Compound, Space group, System, Functional, Result
cubic AlF3, -, -, r2SCAN meta-GGA, shear modulus 84 GPa; Young's modulus 210 GPa
tetragonal MgCdTe2, "I-42d, #122", -, r2SCAN+rVV10, bulk modulus 40 GPa
monoclinic Pd5Ge, "C2/m, #12", -, r2SCAN meta-GGA, shear modulus 47 GPa; Young's modulus 128 GPa
Sr4Pd5ZnP6, C2/m, -, r2SCAN meta-GGA, shear modulus 46 GPa; Young's modulus 117 GPa
orthorhombic Ba2ZnAs2, "Ibam, #72", -, perturbation theory (r2SCAN), "electronic permittivity, as AMSET was given it 9.0"
orthorhombic K2PdAs2, "Cmcm, #63", -, r2SCAN meta-GGA, bulk modulus 23 GPa
In2O3, Pbcn, (111) surface, r2SCAN meta-GGA, surface energy 1.47 J/m2
stannite-type Ag2ZnSnS4, -, -, r2SCAN meta-GGA, lattice thermal conductivity in its best direction at 300 K by the Boltzmann equation in r2SCAN 1.59 W/(m K)